Formula; Space group; Method; Real relative permittivity (n² − k²) at 633 nm; ε_2 at 633 nm
rhombohedral Au₄CuMg₂Y; R-3m; r2SCAN; -15; 13